First-principles data

With SevenNet-l3i5 (machine-learned potential), we obtain for N2OBr (R-3m) (remark: doubtful: it includes the strain energy of another functional's geometry) an E_f of 1.90 eV per atom.
With LDA, we obtain for a two-dimensional crystal of PtTiS3Se (in the SnPtS3Se lattice) (remark: doubtful) an EA of 5.64 eV.
Calculations on Al5Ta3 (P4/mmm) with MS2 (remark: doubtful) yield a near-Fermi-level density of states (DOS, window half-width ≈ 0.2 eV) of 0.412 states/eV per atom.
Calculations on Pb2SnS3 (P-3m1) (at 2 GPa) with PBE yield a mean atomic volume of 25.5 A^3/atom.
With GFN1-xTB (tight binding), we obtain for AlB4As5 (R3m) a mean atomic volume of 14.6 A^3/atom.
Calculations on ordered In0.75Ga0.25Se (Pm) (-3.6% uniaxial deformation along [100]) with PBE+D3(BJ) yield a mean atomic volume of 27.6 A^3/atom.
Calculations on Cu2Co2PtIr (P3m1) with SevenNet-l3i5 (machine-learned potential) yield a mean atomic volume of 12.8 A^3/atom.
With PBE+rVV10L, we obtain for Ni3Ru3Ta2 (Pmmm) a near-Fermi-level density of states (DOS, window half-width ≈ 0.2 eV) of 0.906 states/eV per atom.